Computed values

reaction Ir(Cp)* + H* → Ir* + CpH* on Ir(100)
functional: r²SCAN+rVV10//rev-vdW-DF2
remark: the same calculation in rev-vdW-DF2 missed its lab check; only an estimate, as no saddle converged
reaction barrier referenced to the separately adsorbed reactants: 2.44 eV

reaction Ru(dmbd)(CO)3* + O* → Ru(CH3C(CH2)C(CH2)CH2)(CO)3* + OH* on Ru(10-15) precovered with 5.9 O per nm², 1.69 nm² cell, dmbd: 2,3-dimethylbutadiene
functional: r²SCAN+rVV10//rev-vdW-DF2
remark: the same calculation in rev-vdW-DF2 missed its lab check on clean surfaces' barriers; the search may have missed a lower arrangement of the layer
reaction barrier referenced to the separately adsorbed reactants: 1.60 eV

the reaction HI* + F* → HF* + I* on Mo(110) precovered with 10.7 F per nm², 1.12 nm² cell
functional: optB88-vdW//rev-vdW-DF2
remark: the same calculation in rev-vdW-DF2 missed its lab check on clean surfaces' barriers; an adsorbed state may be short-lived; the layer rearranges into a higher form than its reference, and a lower one may exist; the layer has a lower arrangement that the search missed
reaction barrier referenced to the separately adsorbed reactants: 0.29 eV
ETS − E(separately adsorbed products): 1.23 eV

reaction CH2CH(CH)O* + O* → CHCH(CH)O* + OH* on the Rh(100) surface
functional: optB88-vdW//rev-vdW-DF2
remark: the same calculation in rev-vdW-DF2 missed its lab check
reaction barrier referenced to the separately adsorbed reactants: 1.19 eV

reaction Ni(iPr-amd)2* + H* → Ni(iPr-amd)* + HiPr-amd* on Ni/Si-terminated NiSi(010) (axes b < a < c), HiPr-amd: N,N'-diisopropylacetamidine, iPr-amd: N,N'-diisopropylacetamidinate
functional: optB88-vdW//rev-vdW-DF2
remark: the same calculation in rev-vdW-DF2 missed its lab check; the surface itself rearranges; the barrier may be far too high, as the path may not begin at the reactant's lowest pose; only an estimate, as no saddle converged
reaction barrier referenced to the separately adsorbed reactants: 1.30 eV